[r2SCAN] Pt5Ni4Mn4 (#87): mean atomic volume = 13.6 Å³ per atom